DFT results

non-crystalline In-Ga oxide of metal composition In:Ga = 2:1, O atom (bonded to 3 In and 1 Ga; 2.36 Å from the defect) at an O vacancy holding two H (charge 0; as two H on metals; the missing O was bonded to 2 In and 2 Ga; nearest metals In at 1.9 Å, Ga at 2.1 Å, In at 2.1 Å, Ga at 2.9 Å and Ga at 3.4 Å) by HSE06 on r²SCAN geometries (remark: such values missed their lab check; a learned potential made the glass; includes a lasting rearrangement of the glass) -> quadrupole coupling C_Q of ¹⁷O -2.01 MHz
non-crystalline In-Ga oxide of metal composition In:Ga = 1:5, O atom (bonded to 1 In and 2 Ga at 1.84 to 2.12 Å), quenched structure 7, no defects by r²SCAN with semicore states (remark: such values missed their lab check; a learned potential made the glass) -> quadrupole coupling C_Q of ¹⁷O 3.57 MHz
Ga2O3 in the amorphous state, O atom (bonded to 3 Ga; 3.74 Å from the defect) at interstitial H (charge +1; as a hydroxyl; nearest metals Ga at 2.3 Å, Ga at 2.6 Å, Ga at 2.7 Å, Ga at 2.7 Å and Ga at 2.9 Å) by HSE06 on r²SCAN geometries (remark: such values missed their lab check; a learned potential made the glass) -> quadrupole coupling C_Q of ¹⁷O 6.37 MHz
amorphous phase of In-Ga-Zn-O with 1:1:4 cation stoichiometry, O atom (bonded to 4 Zn; 2.96 Å from the defect) at interstitial H (charge +1; as a hydroxyl; nearest metals Zn at 2.3 Å, Ga at 2.4 Å, Zn at 2.5 Å, Ga at 2.6 Å and Zn at 3.1 Å) by HSE06 on r²SCAN geometries (remark: such values missed their lab check; a learned potential made the glass; includes a lasting rearrangement of the glass) -> quadrupole coupling C_Q of ¹⁷O 2.27 MHz
non-crystalline In-Ga oxide of metal composition In:Ga = 1:1, O atom (bonded to 2 In and 1 Ga at 1.82 to 2.10 Å), quenched structure 6, no defects by r²SCAN with semicore states (remark: such values missed their lab check; a learned potential made the glass) -> quadrupole coupling C_Q of ¹⁷O 4.95 MHz
amorphous phase of In-Ga-Zn-O with 1:3:6 cation stoichiometry, O atom (bonded to 1 In, 1 Ga and 1 Zn; 3.62 Å from the defect) at interstitial H (charge +1; as a hydroxyl; nearest metals Ga at 2.2 Å, Zn at 2.3 Å, Zn at 2.3 Å, Zn at 2.7 Å and Zn at 2.8 Å) by r2SCAN (remark: such values missed their lab check; a learned potential made the glass; includes a lasting rearrangement of the glass; the sign means little, as η is near 1) -> quadrupole coupling C_Q of ¹⁷O 4.33 MHz, field-gradient asymmetry η 0.94
non-crystalline In-Zn oxide of metal composition In:Zn = 2:1, O atom (neighbours Zn at 2.13 Å (which has 4 O), In at 2.16 Å (6 O), In at 2.16 Å (5 O), In at 2.24 Å (6 O); 1.73 Å from the defect) at an O vacancy (charge +2; the missing O was bonded to 3 In and 1 Zn; nearest metals Zn at 2.0 Å, In at 2.4 Å, In at 2.5 Å, In at 2.6 Å and In at 3.3 Å) by HSE06 on r²SCAN geometries (remark: such values missed their lab check; a learned potential made the glass) -> quadrupole coupling C_Q of ¹⁷O 2.58 MHz, field-gradient asymmetry η 0.30
non-crystalline In-Zn oxide of metal composition In:Zn = 1:1, O atom (bonded to 3 In and 1 Zn; 2.93 Å from the defect) at an O vacancy with one H 2.3 Å away (charge -1; as H on metal; the missing O was bonded to 1 In and 3 Zn; the metals nearest to the vacant site are In at 1.5 Å, Zn at 1.7 Å, Zn at 1.9 Å, Zn at 2.4 Å and Zn at 3.4 Å) by LAK on r²SCAN geometries (remark: such values missed their lab check; a learned potential made the glass; it may ionize in a larger cell; metals trap two of the electrons, and in HSE06 such forms are almost never as stable as charge +1) -> quadrupole coupling C_Q of ¹⁷O 2.84 MHz
amorphous phase of In-Ga-Zn-O with 2:3:1 cation stoichiometry, O atom (bonded to 2 Ga and 1 Zn; 3.28 Å from the defect) at an O vacancy (charge 0; the missing O was bonded to 1 In, 2 Ga and 1 Zn; nearest metals In at 1.6 Å, Ga at 1.7 Å, Ga at 2.3 Å, Zn at 2.8 Å and Ga at 3.4 Å) by HSE06 on r²SCAN geometries (remark: such values missed their lab check; a learned potential made the glass) -> quadrupole coupling C_Q of ¹⁷O 5.73 MHz
non-crystalline Ga-Zn oxide of metal composition Ga:Zn = 2:1, O atom (bonded to 2 Ga; 3.70 Å from the defect) at an O vacancy (charge +2; the missing O was bonded to 2 Ga and 1 Zn; nearest metals Ga at 1.8 Å, Zn at 2.3 Å, Ga at 2.4 Å, Ga at 3.1 Å and Ga at 3.1 Å) by HSE06 on r²SCAN geometries (remark: such values missed their lab check; a learned potential made the glass) -> quadrupole coupling C_Q of ¹⁷O -5.70 MHz
low-density a-InGaZnO4 model with ρ = 5.53 g·cm⁻³, O atom (bonded to 3 In; to 4 In without the defect; 2.58 Å from the defect) at an O vacancy with one H 3.2 Å away (charge -1; as H on metal; the missing O was bonded to 3 In and 1 Ga; the metals nearest to the vacant site are Zn at 1.4 Å, In at 1.8 Å, In at 2.3 Å, Ga at 3.0 Å and Ga at 3.5 Å) by r2SCAN (remark: such values missed their lab check; a learned potential made the glass; metals trap two of the electrons, and in HSE06 such forms are almost never as stable as charge +1; includes a lasting rearrangement of the glass) -> quadrupole coupling C_Q of ¹⁷O 5.07 MHz, field-gradient asymmetry η 0.86
non-crystalline In-Zn oxide of metal composition In:Zn = 1:3, O atom (bonded to 1 In and 3 Zn; 3.63 Å from the defect) at an O vacancy holding one H (charge -1; as H on metal; the missing O was bonded to 2 In and 1 Zn; nearest metals Zn at 1.9 Å, In at 2.1 Å, In at 2.2 Å, Zn at 2.6 Å and Zn at 2.9 Å) by LAK on r²SCAN geometries (remark: such values missed their lab check; a learned potential made the glass; it may ionize in a larger cell; metals trap two of the electrons, and in HSE06 such forms are almost never as stable as charge +1) -> quadrupole coupling C_Q of ¹⁷O 4.26 MHz
non-crystalline Ga-Zn oxide of metal composition Ga:Zn = 5:1, O atom (bonded to 2 Ga and 1 Zn; 3.44 Å from the defect) at two interstitial H from a split H2 (charge 0; as one H on metal and a hydroxyl; the metals nearest to either H are Ga at 1.6 Å, Ga at 2.4 Å, Ga at 2.5 Å, Zn at 2.8 Å and Ga at 3.0 Å) by r2SCAN (remark: such values missed their lab check; a learned potential made the glass) -> quadrupole coupling C_Q of ¹⁷O 5.46 MHz, field-gradient asymmetry η 0.43
non-crystalline Ga-Zn oxide of metal composition Ga:Zn = 1:2, O atom (bonded to 3 Zn; 2.64 Å from the defect) at an O vacancy holding one H (charge -1; as H on metal; the missing O was bonded to 1 Ga and 3 Zn; nearest metals Zn at 1.3 Å, Ga at 1.7 Å, Zn at 2.0 Å, Zn at 2.1 Å and Zn at 3.2 Å) by r2SCAN (remark: such values missed their lab check; a learned potential made the glass; it may ionize in a larger cell; metals trap two of the electrons, and in HSE06 such forms are almost never as stable as charge +1) -> quadrupole coupling C_Q of ¹⁷O 5.04 MHz, field-gradient asymmetry η 0.47
amorphous phase of In-Ga-Zn-O with 3:1:1 cation stoichiometry, O atom (bonded to 4 In; 3.06 Å from the defect) at interstitial H (charge -1; as a hydroxyl; nearest metals Ga at 2.5 Å, In at 2.6 Å, In at 2.6 Å, Ga at 2.6 Å and In at 3.1 Å) by HSE06 on r²SCAN geometries (remark: such values missed their lab check; a learned potential made the glass; metals trap two of the electrons, and in HSE06 such forms are almost never as stable as charge +1) -> quadrupole coupling C_Q of ¹⁷O 1.56 MHz
amorphous phase of In-Ga-Zn-O with 4:1:1 cation stoichiometry, O atom (bonded to 2 In and 1 Ga at 1.96 to 2.11 Å), quenched structure 6, no defects by r²SCAN with semicore states (remark: such values missed their lab check; a learned potential made the glass) -> quadrupole coupling C_Q of ¹⁷O 3.17 MHz
amorphous In-Ga oxide (In:Ga = 3:1), O atom (bonded to 3 In and 1 Ga; 3.40 Å from the defect) at interstitial H (charge +1; as a hydroxyl; nearest metals In at 2.7 Å, In at 2.7 Å, In at 2.8 Å, Ga at 3.1 Å and In at 3.5 Å) by r2SCAN (remark: such values missed their lab check; a learned potential made the glass) -> quadrupole coupling C_Q of ¹⁷O 2.68 MHz, field-gradient asymmetry η 0.64
amorphous In-Zn oxide (In:Zn = 1:2), O atom (bonded to 1 In and 3 Zn; 2.54 Å from the defect) at an O vacancy holding one H (charge -1; as H on metal; the missing O was bonded to 2 In and 2 Zn; nearest metals Zn at 1.9 Å, In at 1.9 Å, Zn at 2.4 Å, In at 2.6 Å and Zn at 3.0 Å) by HSE06 on r²SCAN geometries (remark: such values missed their lab check; a learned potential made the glass; it may ionize in a larger cell; metals trap two of the electrons, and in HSE06 such forms are almost never as stable as charge +1) -> quadrupole coupling C_Q of ¹⁷O 2.97 MHz
non-crystalline In-Ga oxide of metal composition In:Ga = 1:2, O atom (bonded to 3 Ga; 2.86 Å from the defect) at interstitial H (charge -1; as a hydroxyl; nearest metals Ga at 2.5 Å, Ga at 2.6 Å, In at 2.6 Å, Ga at 2.8 Å and In at 2.8 Å) by r2SCAN (remark: such values missed their lab check; a learned potential made the glass; metals trap two of the electrons, and in HSE06 such forms are almost never as stable as charge +1; includes a lasting rearrangement of the glass) -> quadrupole coupling C_Q of ¹⁷O 5.07 MHz, field-gradient asymmetry η 0.67
amorphous phase of In-Ga-Zn-O with 1:4:1 cation stoichiometry, O atom (bonded to 2 In and 1 Ga at 1.86 to 2.16 Å), quenched structure 7, no defects by r²SCAN with semicore states (remark: such values missed their lab check; a learned potential made the glass) -> quadrupole coupling C_Q of ¹⁷O 5.54 MHz
amorphous phase of In-Ga-Zn-O with 1:2:1 cation stoichiometry, O atom (bonded to 1 Ga and 3 Zn at 1.87 to 2.06 Å), quenched structure 7, no defects by r²SCAN with semicore states (remark: such values missed their lab check; a learned potential made the glass) -> quadrupole coupling C_Q of ¹⁷O -2.78 MHz
non-crystalline Ga-Zn oxide of metal composition Ga:Zn = 1:5, O atom (bonded to 5 Zn; 2.00 Å from the defect) at an O vacancy (charge +2; the missing O was bonded to 4 Zn; nearest metals Zn at 1.9 Å, Zn at 2.0 Å, Zn at 2.3 Å, Zn at 2.4 Å and Ga at 2.9 Å) by LAK on r²SCAN geometries (remark: such values missed their lab check; a learned potential made the glass; the sign means little, as η is near 1) -> quadrupole coupling C_Q of ¹⁷O -1.63 MHz
amorphous phase of In-Ga-Zn-O with 5:1:3 cation stoichiometry, O atom (bonded to 1 In, 2 Ga and 1 Zn; to 2 Ga and 1 Zn without the defect; 3.12 Å from the defect) at an O vacancy (charge +2; the missing O was bonded to 2 In and 1 Ga; nearest metals In at 1.4 Å, In at 2.5 Å, Zn at 2.9 Å, Ga at 3.0 Å and Zn at 3.3 Å) by LAK on r²SCAN geometries (remark: such values missed their lab check; a learned potential made the glass; includes a lasting rearrangement of the glass) -> quadrupole coupling C_Q of ¹⁷O -2.14 MHz
amorphous phase of In-Ga-Zn-O with 2:1:3 cation stoichiometry, O atom (bonded to 2 In and 2 Zn; 3.80 Å from the defect) at an O vacancy (charge +2; the missing O was bonded to 3 In and 1 Zn; nearest metals In at 2.1 Å, In at 2.4 Å, In at 2.7 Å, Zn at 2.8 Å and Zn at 3.4 Å) by r2SCAN (remark: such values missed their lab check; a learned potential made the glass; includes a lasting rearrangement of the glass) -> quadrupole coupling C_Q of ¹⁷O -2.68 MHz, field-gradient asymmetry η 0.68
amorphous phase of In-Ga-Zn-O with 3:2:1 cation stoichiometry, O atom (bonded to 3 In; 3.22 Å from the defect) at interstitial H (charge -1; as a hydroxyl; nearest metals In at 2.4 Å, Zn at 2.4 Å, In at 2.5 Å, Ga at 2.6 Å and In at 3.1 Å) by HSE06 on r²SCAN geometries (remark: such values missed their lab check; a learned potential made the glass; metals trap two of the electrons, and in HSE06 such forms are almost never as stable as charge +1) -> quadrupole coupling C_Q of ¹⁷O 5.79 MHz
non-crystalline Ga-Zn oxide of metal composition Ga:Zn = 1:1, O atom (bonded to 1 Ga and 2 Zn at 1.80 to 1.96 Å), quenched structure 4, no defects by r²SCAN with semicore states (remark: such values missed their lab check; a learned potential made the glass) -> quadrupole coupling C_Q of ¹⁷O 5.46 MHz
In2O3 in the amorphous state, O atom (bonded to 4 In; 3.74 Å from the defect) at interstitial H (charge +1; as a hydroxyl; nearest metals In at 2.6 Å, In at 2.6 Å, In at 2.6 Å, In at 2.7 Å and In at 2.8 Å) by LAK on r²SCAN geometries (remark: such values missed their lab check; a learned potential made the glass) -> quadrupole coupling C_Q of ¹⁷O 1.35 MHz